Calculated properties

[r2SCAN+rVV10] platinum(001) on top of iridium oxide (110) (rutile type): work of separation = 2.34 J/m², work of adhesion (at most twice the metal's surface energy) = 2.34 J/m², contact angle = 94 degrees, spacing = 1.56 Å
[r2SCAN+rVV10] TaIr₃(110) deposited on lanthanum tristannide (110): work of separation = 3.55 J/m², shortest distance across = 2.61 Å, contact potential = 0.42 eV
[r2SCAN+rVV10] nickel monoaluminide (110) on top of V-terminated trivanadium silicide (001) (A15 type): work of separation = 3.21 J/m², work of adhesion (at most twice the metal's surface energy) = 3.21 J/m², spacing = 1.71 Å
[r2SCAN+rVV10] P21/m Ir4Si5(100) on R-3m RbSmO2(0001) (remark: this method failed a lab check: work of separation): work of separation = 0.50 J/m²
[r2SCAN+rVV10] platinum diselenide (0001) deposited on Sb₂Te₂Se(0001) (remark: this method failed a lab check: work of separation): work of separation = 0.27 J/m²
[r2SCAN+rVV10] titanium nitride (100) deposited on chromium nitride (100) (remark: this method failed a lab check: work of separation): work of separation = 3.62 J/m²
[r2SCAN+rVV10] titanium monosilicide (110) deposited on lanthanum oxyorthosilicate (101̄) (remark: this method failed a lab check: work of separation): work of separation = 1.38 J/m²
[r2SCAN+rVV10] zinc-blende boron nitride (110) deposited on CdZnTe₂(100) [zincblende (110)]: work of separation = 0.28 J/m², shortest distance across = 2.65 Å, interface dipole = 0.40 eV
[r2SCAN+rVV10] barium fluoride (110) deposited on silver thioarsenite (112̄0): work of separation = 0.39 J/m², shortest distance across = 2.33 Å, interface dipole = -1.36 eV
[r2SCAN+rVV10] Pnnm NiSb2(010) on R-3 TiNb3O6(10-11) (remark: this method failed a lab check: work of separation): work of separation = 0.72 J/m²
[r2SCAN+rVV10] dimolybdenum carbide (101) deposited on potassium oxide (110) (remark: this method failed a lab check: work of separation): work of separation = 1.79 J/m²
[r2SCAN+rVV10] C2/m Ca3V2O8(201) on I-42m Cu2CdSnS4(103): work of separation = 0.85 J/m², shortest distance across = 2.03 Å, interface dipole = -0.97 eV